| crystal | symmetry | case | functional | result |
|---|---|---|---|---|
| NbP4O12 | C2/c | at 300 K | DFT (r2SCAN) | wavenumber below which vibrational modes carry 90% of the heat current 254 1/cm |
| monoclinic Hf7P4 | C2/m | - | DFT (r2SCAN) | universal anisotropic index 0.82 |
| orthorhombic Cr2Zr | Cmcm | - | DFT (r2SCAN) | lowest plasmon energy 9.24 eV; width of the photon-energy range with hyperbolic dispersion 0.00 eV |
| C9H14GdN3O10 | P-1 | - | r2SCAN + SOC | MAE per unit volume 0.060 MJ/m³; magnetocrystalline anisotropy energy 0.13 meV per magnetic atom |